PBEsol predicts that MgZnGa4O8 [F-43m, #216] has an E_f of -2.1 eV per atom.